{"formula": "Rb2NaRhCl6", "sg": "No. 164", "xc": "r²SCAN", "volume [A^3/atom]": 28.0}
{"formula": "Ca3ZnN", "sg": "No. 221", "xc": "GGA-PBEsol", "density of states within about 0.4 eV of the Fermi energy [states/eV per atom]": 0.648, "Voigt–Reuss–Hill shear modulus [GPa]": 35.19, "VRH Young's modulus [GPa]": 85.79, "single-crystal elastic constant C11 [GPa]": 101.2, "single-crystal elastic constant C12 [GPa]": 25.76, "single-crystal elastic constant C44 [GPa]": 33.58}
{"formula": "MoSSe", "sg": "No. 51", "case": "neutral Se vacancy, 24-atom cell, from the pure elements", "xc": "r²SCAN+D3(BJ)", "E_f [eV]": 3.16}
{"formula": "Y8AsP3Te4", "sg": "No. 166", "case": "Sc-for-Y substitution (next to 1 As, 2 P and 3 Te), 1 in 16", "xc": "GGA-PBEsol", "density of states within about 0.4 eV of the Fermi energy [states/eV per atom]": 0.355}
{"formula": "(100) Ga3AlBAs5 surface", "sg": "No. 44", "case": "3.8 Å film", "xc": "r²SCAN+D3(BJ)", "calculated bandgap energy [eV]": 1.45}
{"formula": "Ga7AlTe3Se5", "sg": "No. 156", "case": "Br-for-Se substitution (site 2 of 5), 1 in 15", "xc": "r²SCAN+D3(BJ)-ATM", "remark": "doubtful", "net spin magnetic moment per cell [Bohr magnetons]": 0.250, "largest single-site spin moment (m_max) [Bohr magnetons]": 0.022}
{"formula": "Ca3Cu2Mn2As4", "sg": "No. 164", "case": "Zn-for-As substitution (3-fold site), 1 in 12", "xc": "r²SCAN", "unit cell dimension a [Å]": 4.192, "c lattice constant [Å]": 14.92, "doped-site bond distance d_avg, averaged over the 3 nearest neighbours [Å]": 2.419, "lattice volume change on a per-atom basis [%]": 0.394}
{"formula": "Au5In2Sb2", "sg": "No. 164", "xc": "r²SCAN", "volume [A^3/atom]": 22.6}
{"formula": "Hf3ZrN", "sg": "No. 221", "case": "P-for-N substitution, 1 in 8", "xc": "HISS", "density of states within about 0.4 eV of the Fermi energy [states/eV per atom]": 0.639}
{"formula": "Sr2Pt4CuAl3", "sg": "No. 115", "case": "In-for-Al substitution (4-fold site), 1 in 12", "xc": "r²SCAN", "unit cell dimension a [Å]": 4.353, "c lattice constant [Å]": 10.31, "doped-site bond distance d_avg, averaged over the 4 nearest neighbours [Å]": 2.706, "lattice volume change on a per-atom basis [%]": 0.989}
{"formula": "Sc4PdNi2Zn", "sg": "No. 166", "case": "Ti-for-Sc substitution (next to 4 Ni, 1 Pd and 3 Zn), 1 in 16", "xc": "r²SCAN", "ΔE_sub [eV]": 0.41}
{"formula": "TiNi2Cu", "sg": "P4/mmm", "case": "(110) surface, 8.6 Å film", "xc": "GGA-PBEsol", "E_vac − E_F [eV]": 4.65}